Relaxed structures from a DFT study of PH3 adsorbed on GaN(10-10), with one F on each top Ga and one H on each top N

They can include metastable forms and reference structures, such as a clean host or a free molecule. Learned potentials proposed many of the starting structures, and made any amorphous part.

A slab (F12Ga48H15N48P), relaxed in r2SCAN+rVV10 with the first 60 atoms held:
124
Lattice="10.8451 0 0 -4.9375 9.0948 0 0 0 29" pbc="T T F"
F 1.775 0.061 5
F 4.566 1.577 5.001
F 7.358 3.093 5.001
F -0.695 4.609 5
F 2.098 6.124 5
F 4.889 7.641 5
H 8.356 1.256 5.646
H 0.303 2.772 5.646
H 3.095 4.287 5.646
H 5.887 5.803 5.646
H -2.166 7.319 5.646
H 0.626 8.835 5.646
Ga 1.409 0.735 6.594
N 8.537 0.923 6.599
Ga 4.201 2.25 6.594
N 0.484 2.439 6.599
Ga 6.993 3.766 6.594
N 3.276 3.954 6.599
Ga -1.06 5.282 6.594
N 6.068 5.47 6.599
Ga 1.732 6.798 6.594
N -1.985 6.986 6.599
Ga 4.524 8.314 6.594
N 0.807 8.502 6.599
Ga 6.811 0.772 7.478
N 3.098 0.953 7.52
Ga -1.242 2.288 7.478
N 5.89 2.469 7.52
Ga 1.55 3.803 7.478
N -2.163 3.984 7.52
Ga 4.343 5.319 7.478
N 0.629 5.5 7.52
Ga -3.711 6.835 7.478
N 3.421 7.016 7.52
Ga -0.918 8.351 7.478
N -4.632 8.532 7.52
Ga 0 0 9.345
N 7.122 0.199 9.311
Ga 2.792 1.516 9.345
N -0.931 1.714 9.311
Ga 5.585 3.031 9.345
N 1.862 3.23 9.311
Ga -2.469 4.547 9.345
N 4.654 4.746 9.312
Ga 0.324 6.063 9.345
N -3.399 6.262 9.311
Ga 3.116 7.579 9.345
N -0.607 7.777 9.311
Ga 5.423 0 10.237
Ga 8.214 1.516 10.238
Ga 0.162 3.032 10.237
Ga 2.954 4.548 10.237
Ga 5.746 6.063 10.238
Ga -2.307 7.579 10.237
N 1.7 0.198 10.264
N 4.492 1.714 10.264
N 7.284 3.23 10.265
N -0.769 4.745 10.264
N 2.023 6.261 10.264
N 4.816 7.777 10.264
Ga 1.396 0.759 12.096
N 8.519 0.956 12.069
Ga 4.188 2.274 12.096
N 0.466 2.471 12.069
Ga 6.978 3.79 12.095
N 3.258 3.987 12.069
Ga -1.073 5.305 12.095
N 6.05 5.503 12.07
Ga 1.72 6.822 12.096
N -2.003 7.019 12.069
Ga 4.512 8.338 12.096
N 0.79 8.535 12.069
Ga 6.819 0.759 12.987
N 3.096 0.955 13.021
Ga -1.234 2.275 12.987
N 5.888 2.472 13.021
Ga 1.558 3.79 12.988
N 8.678 3.987 13.018
Ga 4.349 5.307 12.988
N 0.628 5.503 13.016
Ga -3.704 6.823 12.987
N 3.421 7.021 13.021
Ga -0.91 8.336 12.988
N -4.633 8.536 13.021
N 7.125 0.197 14.812
N -0.928 1.712 14.813
N 1.864 3.224 14.815
Ga 8.363 4.563 14.848
N 4.654 4.743 14.811
Ga 0.319 6.074 14.85
N -3.399 6.261 14.812
N -0.603 7.771 14.814
Ga -0.007 0.016 14.853
Ga 2.785 1.529 14.852
Ga 5.573 3.047 14.852
Ga 3.109 7.596 14.854
N 1.719 0.165 15.731
Ga 8.227 1.496 15.735
N 4.51 1.68 15.726
Ga 0.173 3.015 15.735
N 7.298 3.198 15.73
Ga 2.963 4.526 15.74
N -0.759 4.71 15.708
Ga 5.756 6.042 15.734
N 2.047 6.23 15.718
Ga -2.293 7.555 15.737
N 4.834 7.747 15.732
Ga 0.498 9.073 15.736
H 1.539 0.495 16.685
H 4.33 2.015 16.679
H 7.119 3.532 16.683
H -0.895 5.04 16.671
H 1.839 6.514 16.682
H 4.653 8.08 16.685
F 8.591 0.837 17.336
F 0.523 2.348 17.341
F 3.371 3.84 17.324
F 6.122 5.383 17.336
F -1.94 6.907 17.347
F 0.849 8.441 17.35
P 0.66 5.245 18.895
H -0.587 4.793 19.392
H 1.438 4.357 19.67
H 0.745 6.344 19.781

A slab (F12Ga48H15N48P), relaxed in r2SCAN+rVV10 with the first 60 atoms held:
124
Lattice="10.8451 0 0 -4.9375 9.0948 0 0 0 29" pbc="T T F"
F 1.775 0.061 5
F 4.566 1.577 5.001
F 7.358 3.093 5.001
F -0.695 4.609 5
F 2.098 6.124 5
F 4.889 7.641 5
H 8.356 1.256 5.646
H 0.303 2.772 5.646
H 3.095 4.287 5.646
H 5.887 5.803 5.646
H -2.166 7.319 5.646
H 0.626 8.835 5.646
Ga 1.409 0.735 6.594
N 8.537 0.923 6.599
Ga 4.201 2.25 6.594
N 0.484 2.439 6.599
Ga 6.993 3.766 6.594
N 3.276 3.954 6.599
Ga -1.06 5.282 6.594
N 6.068 5.47 6.599
Ga 1.732 6.798 6.594
N -1.985 6.986 6.599
Ga 4.524 8.314 6.594
N 0.807 8.502 6.599
Ga 6.811 0.772 7.478
N 3.098 0.953 7.52
Ga -1.242 2.288 7.478
N 5.89 2.469 7.52
Ga 1.55 3.803 7.478
N -2.163 3.984 7.52
Ga 4.343 5.319 7.478
N 0.629 5.5 7.52
Ga -3.711 6.835 7.478
N 3.421 7.016 7.52
Ga -0.918 8.351 7.478
N -4.632 8.532 7.52
Ga 0 0 9.345
N 7.122 0.199 9.311
Ga 2.792 1.516 9.345
N -0.931 1.714 9.311
Ga 5.585 3.031 9.345
N 1.862 3.23 9.311
Ga -2.469 4.547 9.345
N 4.654 4.746 9.312
Ga 0.324 6.063 9.345
N -3.399 6.262 9.311
Ga 3.116 7.579 9.345
N -0.607 7.777 9.311
Ga 5.423 0 10.237
Ga 8.214 1.516 10.238
Ga 0.162 3.032 10.237
Ga 2.954 4.548 10.237
Ga 5.746 6.063 10.238
Ga -2.307 7.579 10.237
N 1.7 0.198 10.264
N 4.492 1.714 10.264
N 7.284 3.23 10.265
N -0.769 4.745 10.264
N 2.023 6.261 10.264
N 4.816 7.777 10.264
Ga 1.397 0.759 12.095
N 8.519 0.955 12.07
Ga 4.188 2.275 12.096
N 0.466 2.471 12.069
Ga 6.98 3.79 12.096
N 3.258 3.987 12.069
Ga -1.073 5.305 12.096
N 6.051 5.503 12.07
Ga 1.717 6.822 12.094
N -2.003 7.018 12.069
Ga 4.511 8.337 12.095
N 0.789 8.535 12.069
Ga 6.818 0.759 12.987
N 3.097 0.958 13.021
Ga -1.234 2.273 12.988
N 5.888 2.473 13.022
Ga 1.558 3.791 12.987
N -2.165 3.986 13.021
Ga 4.349 5.307 12.987
N 0.627 5.503 13.02
Ga -3.703 6.822 12.988
N 3.417 7.018 13.018
Ga -0.912 8.339 12.987
N -4.633 8.535 13.016
Ga -0.004 0.01 14.849
N 7.122 0.197 14.812
N -0.926 1.708 14.814
N 1.864 3.228 14.812
N 4.657 4.743 14.812
N -3.397 6.256 14.814
Ga 3.102 7.594 14.848
N -0.607 7.775 14.811
Ga 2.785 1.532 14.854
Ga 5.577 3.047 14.853
Ga -2.476 4.561 14.852
Ga 0.312 6.079 14.851
N 1.723 0.167 15.718
Ga 8.229 1.492 15.737
N 4.51 1.684 15.732
Ga 0.175 3.01 15.736
N 7.303 3.196 15.732
Ga 2.966 4.528 15.735
N -0.751 4.712 15.726
Ga 5.757 6.047 15.735
N 2.037 6.23 15.73
Ga -2.298 7.557 15.74
N 4.825 7.742 15.707
Ga 0.495 9.074 15.734
H 1.514 0.451 16.682
H 4.33 2.016 16.685
H 7.124 3.527 16.685
H -0.93 5.047 16.679
H 1.858 6.564 16.682
H 4.69 8.071 16.67
F 8.583 0.844 17.347
F 3.33 3.868 17.336
F 6.108 5.38 17.341
F -1.892 6.872 17.324
F 0.862 8.414 17.335
F 0.526 2.379 17.35
P 6.223 8.285 18.896
H 4.985 7.794 19.379
H -3.826 7.421 19.681
H 0.359 0.292 19.78

A slab (F12Ga48H15N48P), relaxed in r2SCAN+rVV10 with the first 60 atoms held:
124
Lattice="10.8451 0 0 -4.9375 9.0948 0 0 0 29" pbc="T T F"
F 1.775 0.061 5
F 4.566 1.577 5.001
F 7.358 3.093 5.001
F -0.695 4.609 5
F 2.098 6.124 5
F 4.889 7.641 5
H 8.356 1.256 5.646
H 0.303 2.772 5.646
H 3.095 4.287 5.646
H 5.887 5.803 5.646
H -2.166 7.319 5.646
H 0.626 8.835 5.646
Ga 1.409 0.735 6.594
N 8.537 0.923 6.599
Ga 4.201 2.25 6.594
N 0.484 2.439 6.599
Ga 6.993 3.766 6.594
N 3.276 3.954 6.599
Ga -1.06 5.282 6.594
N 6.068 5.47 6.599
Ga 1.732 6.798 6.594
N -1.985 6.986 6.599
Ga 4.524 8.314 6.594
N 0.807 8.502 6.599
Ga 6.811 0.772 7.478
N 3.098 0.953 7.52
Ga -1.242 2.288 7.478
N 5.89 2.469 7.52
Ga 1.55 3.803 7.478
N -2.163 3.984 7.52
Ga 4.343 5.319 7.478
N 0.629 5.5 7.52
Ga -3.711 6.835 7.478
N 3.421 7.016 7.52
Ga -0.918 8.351 7.478
N -4.632 8.532 7.52
Ga 0 0 9.345
N 7.122 0.199 9.311
Ga 2.792 1.516 9.345
N -0.931 1.714 9.311
Ga 5.585 3.031 9.345
N 1.862 3.23 9.311
Ga -2.469 4.547 9.345
N 4.654 4.746 9.312
Ga 0.324 6.063 9.345
N -3.399 6.262 9.311
Ga 3.116 7.579 9.345
N -0.607 7.777 9.311
Ga 5.423 0 10.237
Ga 8.214 1.516 10.238
Ga 0.162 3.032 10.237
Ga 2.954 4.548 10.237
Ga 5.746 6.063 10.238
Ga -2.307 7.579 10.237
N 1.7 0.198 10.264
N 4.492 1.714 10.264
N 7.284 3.23 10.265
N -0.769 4.745 10.264
N 2.023 6.261 10.264
N 4.816 7.777 10.264
Ga 1.396 0.758 12.096
N 8.519 0.956 12.07
Ga 4.186 2.275 12.094
N 0.466 2.471 12.069
Ga 6.979 3.79 12.096
N 3.258 3.988 12.069
Ga -1.072 5.306 12.095
N 6.05 5.503 12.07
Ga 1.719 6.822 12.096
N -2.003 7.019 12.069
Ga 4.511 8.338 12.096
N 0.79 8.535 12.069
Ga 6.818 0.759 12.987
N 3.096 0.956 13.02
Ga -1.234 2.275 12.988
N 5.885 2.471 13.018
Ga 1.557 3.792 12.987
N -2.164 3.987 13.016
Ga 4.349 5.307 12.987
N 0.628 5.505 13.021
Ga -3.703 6.821 12.989
N 3.419 7.02 13.021
Ga -0.911 8.338 12.987
N -4.633 8.534 13.021
N 7.125 0.196 14.812
N -0.928 1.709 14.814
Ga 5.57 3.047 14.848
N 1.862 3.228 14.811
Ga -2.473 4.558 14.85
N 4.654 4.745 14.812
N -3.395 6.256 14.814
N -0.605 7.776 14.812
Ga -0.008 0.014 14.852
Ga 2.781 1.532 14.851
Ga 0.316 6.08 14.854
Ga 3.108 7.595 14.853
N 1.717 0.165 15.726
Ga 8.226 1.5 15.735
N 4.506 1.683 15.73
Ga 0.171 3.01 15.739
N 7.294 3.195 15.708
Ga 2.964 4.527 15.734
N -0.746 4.715 15.717
Ga 5.76 6.039 15.737
N 2.042 6.232 15.732
Ga -2.294 7.557 15.736
N 4.834 7.744 15.732
Ga 0.497 9.076 15.734
H 1.538 0.5 16.679
H 4.326 2.016 16.682
H 7.158 3.524 16.67
H -0.954 4.999 16.681
H 1.861 6.564 16.685
H 4.654 8.075 16.685
F 8.575 0.834 17.341
F 0.577 2.326 17.324
F 3.33 3.867 17.336
F 6.112 5.392 17.347
F 0.862 8.416 17.336
F -1.942 6.927 17.351
P 8.708 3.745 18.893
H 7.466 3.283 19.391
H -1.35 2.872 19.674
H -2.064 4.852 19.77

A slab (F12Ga48H15N48P), relaxed in r2SCAN+rVV10 with the first 60 atoms held:
124
Lattice="10.8451 0 0 -4.9375 9.0948 0 0 0 29" pbc="T T F"
F 1.775 0.061 5
F 4.566 1.577 5.001
F 7.358 3.093 5.001
F -0.695 4.609 5
F 2.098 6.124 5
F 4.889 7.641 5
H 8.356 1.256 5.646
H 0.303 2.772 5.646
H 3.095 4.287 5.646
H 5.887 5.803 5.646
H -2.166 7.319 5.646
H 0.626 8.835 5.646
Ga 1.409 0.735 6.594
N 8.537 0.923 6.599
Ga 4.201 2.25 6.594
N 0.484 2.439 6.599
Ga 6.993 3.766 6.594
N 3.276 3.954 6.599
Ga -1.06 5.282 6.594
N 6.068 5.47 6.599
Ga 1.732 6.798 6.594
N -1.985 6.986 6.599
Ga 4.524 8.314 6.594
N 0.807 8.502 6.599
Ga 6.811 0.772 7.478
N 3.098 0.953 7.52
Ga -1.242 2.288 7.478
N 5.89 2.469 7.52
Ga 1.55 3.803 7.478
N -2.163 3.984 7.52
Ga 4.343 5.319 7.478
N 0.629 5.5 7.52
Ga -3.711 6.835 7.478
N 3.421 7.016 7.52
Ga -0.918 8.351 7.478
N -4.632 8.532 7.52
Ga 0 0 9.345
N 7.122 0.199 9.311
Ga 2.792 1.516 9.345
N -0.931 1.714 9.311
Ga 5.585 3.031 9.345
N 1.862 3.23 9.311
Ga -2.469 4.547 9.345
N 4.654 4.746 9.312
Ga 0.324 6.063 9.345
N -3.399 6.262 9.311
Ga 3.116 7.579 9.345
N -0.607 7.777 9.311
Ga 5.423 0 10.237
Ga 8.214 1.516 10.238
Ga 0.162 3.032 10.237
Ga 2.954 4.548 10.237
Ga 5.746 6.063 10.238
Ga -2.307 7.579 10.237
N 1.7 0.198 10.264
N 4.492 1.714 10.264
N 7.284 3.23 10.265
N -0.769 4.745 10.264
N 2.023 6.261 10.264
N 4.816 7.777 10.264
Ga 1.395 0.758 12.095
N 8.519 0.955 12.069
Ga 4.189 2.274 12.095
N 0.466 2.471 12.069
Ga 6.981 3.792 12.095
N 3.258 3.987 12.069
Ga -1.073 5.306 12.095
N 6.05 5.504 12.069
Ga 1.719 6.822 12.095
N -2.003 7.018 12.069
Ga 4.511 8.338 12.095
N 0.789 8.534 12.069
Ga 6.818 0.759 12.987
N 3.096 0.955 13.016
Ga -1.235 2.274 12.987
N 5.89 2.473 13.017
Ga 1.558 3.789 12.988
N -2.164 3.988 13.02
Ga 4.349 5.307 12.986
N 0.628 5.503 13.02
Ga -3.704 6.823 12.987
N 3.419 7.019 13.021
Ga -0.912 8.337 12.987
N 6.21 8.535 13.021
N 7.124 0.195 14.812
Ga 2.786 1.525 14.849
N 9.915 1.711 14.812
Ga 5.579 3.052 14.848
N 1.864 3.224 14.813
N 4.654 4.745 14.812
N -3.398 6.26 14.811
N -0.604 7.772 14.813
Ga 10.835 0.015 14.854
Ga -2.476 4.565 14.851
Ga 0.316 6.077 14.851
Ga 3.106 7.594 14.852
N 1.714 0.162 15.718
Ga 8.225 1.495 15.735
N 4.516 1.687 15.707
Ga 0.173 3.009 15.735
N 7.303 3.201 15.729
Ga 2.966 4.522 15.737
N -0.75 4.713 15.725
Ga 5.758 6.043 15.734
N 2.041 6.228 15.731
Ga -2.293 7.56 15.739
N 4.831 7.745 15.732
Ga 0.493 9.077 15.733
H 1.592 0.489 16.683
H 4.316 1.981 16.669
H 7.121 3.533 16.682
H -0.933 5.045 16.678
H 1.861 6.559 16.684
H 4.65 8.078 16.685
F 8.579 0.828 17.336
F 3.316 3.871 17.346
F 6.111 5.376 17.335
F -1.939 6.845 17.323
F 0.86 8.421 17.34
F 0.507 2.374 17.351
P 3.284 0.787 18.897
H 4.368 1.573 19.359
H -1.327 8.747 19.672
H 2.347 1.331 19.805
